Simulation summary

When Sn-site As in rutile SnO₂ (P4₂/mnm, no. 136) (q = +1) is calculated with DFT (PBEsol), the distance from As to O (the 4 nearest O) is 1.89 Å, the stretching force constant between As and O (the 4 nearest O) is 4.4 eV/Å², the distance from As to O (the 5th to 6th nearest O) is 1.91 Å and the stretching force constant between As and O (the 5th to 6th nearest O) is 3.1 eV/Å².

We ran ωB97M-V//r²SCAN+rVV10 on the reaction [C2H3O2]* + Hf(OiPr)4 → OiPr* + [C2H3O2]Hf(OiPr)3 (Hf(OiPr)4 = tetraisopropoxohafnium) at a full inhibitor layer of acetic acid (bound by AcOH + OH* → C2H3O2* + H2O; 3.4 per nm²) on amorphous SiO₂ film surface with an areal OH density of 4.1/nm² (1.45 nm² supercell) (remark: not checked against measurements; one patch of a glass that a learned potential made; the slab has a lower form) and found that its reaction energy (from the separated reactants to the adsorbed products) is -1.71 eV and its reaction energy (from the separated reactants to the separated products) is -0.27 eV.